Calculated properties

r2SCAN+rVV10 run on free-standing ZrO2 slab (parent phase: polar orthorhombic Pca21, orientation: (111), cation layers: 5), polar c axis, 1 O replaced with F (2 F per O) on each face of a 46 Å² surface cell (remark: not checked against measurements; it may have no barrier to the lower form; only metastable; the k-mesh can miss a band edge) finished: ionisation energy (polarization's positive face) = 6.88 eV, ionisation energy (polarization's negative face) = 8.13 eV, electron affinity (polarization's positive face) = 3.39 eV, electron affinity (polarization's negative face) = 4.65 eV, calculated band gap (counting any surface states) = 3.48 eV
HSE06 on r2SCAN+rVV10 geometries run on a free-standing (100) film of 6 cation layers cut from polar orthorhombic (Pca21) HfO2, polar axis c, with 1 × (3 O replaced by 2 N) on each face per 25 Å² cell (remark: this method missed its lab check; the k-mesh can miss a band edge) finished: ionisation energy (from the bulk band edge, mean of both faces) = 8.59 eV
one-shot HSE06 on r2SCAN+rVV10 orbitals and geometries run on freestanding (-111)-oriented monoclinic Hf0.5Zr0.5O2 (P21/c) thin film with a thickness of 5 cation layers, Hf and Zr ordered in alternating planes, 1 × (O → 2 F) per face per 44 Å² surface cell (remark: not checked against measurements; the k-mesh can miss a band edge) finished: ionisation energy (face with the higher vacuum level) = 8.21 eV, ionisation energy (face with the lower vacuum level) = 8.12 eV, electron affinity (face with the higher vacuum level) = 2.61 eV, electron affinity (face with the lower vacuum level) = 2.53 eV, calculated band gap (counting any surface states) = 5.59 eV